clean Ir(111), surface Ir atom (bonded to 9 Ir, and to O of the adsorbate; level with the adsorbate-free surface's top heavy atom; one of 2 alike) beside intact adsorbed acetylacetone (enol), adsorbed at a surface density of 0.98 × 10¹⁴ per cm² | r2SCAN on r2SCAN+rVV10 geometries | ground-state Bader charge of Ir 0.09 e | q_Bader(Ir) with the core hole (hole charge included) -0.07 e | initial-state ΔBE(Ir 4f7/2) range across like atoms (max − min) 0.20 eV